First-principles data

RPBE//rev-vdW-DF2 gives Rh(CH<sub>2</sub>CHCH<sub>2</sub>)<sub>2</sub> adsorbed on N-precovered Rh(111) with 3.8 N atoms per nm² (1.57 nm² cell) (remark: the same calculation in rev-vdW-DF2 missed its lab check on clean surfaces; the clean surface was searched harder than the layer; the clean surface's cell may differ in width) a ΔE<sub>ads</sub> relative to the clean surface (positive = weaker adsorption) of 0.31 eV.
optB88-vdW//rev-vdW-DF2 predicts that atomic H on Cp-precovered Ir(111) (1.2 Cp/nm²) (1.61 nm² cell) (remark: the same calculation in rev-vdW-DF2 missed its lab check on clean surfaces; the clean surface's cell may differ in width) has a ΔE<sub>ads</sub> relative to the clean surface (positive = weaker adsorption) of 0.02 eV.
RPBE//rev-vdW-DF2 gives SiH<sub>3</sub>SiHSiH<sub>3</sub> on CoSi(100) with mixed Co/Si termination and a Me-amd precoverage of 3.2 per nm² (1.56 nm² cell, Me-amd: N,N'-dimethylacetamidinate) (remark: the same calculation in rev-vdW-DF2 missed its lab check on clean surfaces; the layer has a lower arrangement that the search missed; the clean surface's cell may differ in width) a ΔE<sub>ads</sub> relative to the clean surface (positive = weaker adsorption) of 4.67 eV.
r2SCAN+rVV10//rev-vdW-DF2 predicts that MoO<sub>2</sub>I adsorbed on O-precovered Mo(110) with 6.2 O atoms per nm² (1.12 nm² cell) (remark: the same calculation in rev-vdW-DF2 missed its lab check on clean surfaces; the layer rearranges into a higher form than its reference, and a lower one may exist; a bond is so stretched that an adsorbate may be little more than its pieces; an adsorbed state may be short-lived) has a ΔE<sub>ads</sub> relative to the clean surface (positive = weaker adsorption) of 1.53 eV.
r2SCAN+rVV10//rev-vdW-DF2 gives CHOH on ruthenium(0001) with a Me-amd precoverage of 3.1 per nm² (1.59 nm² cell, Me-amd: N,N'-dimethylacetamidinate) (remark: the same calculation in rev-vdW-DF2 missed its lab check on clean surfaces; an adsorbed state may be short-lived; the clean surface's cell may differ in width) a ΔE<sub>ads</sub> relative to the clean surface (positive = weaker adsorption) of 0.26 eV.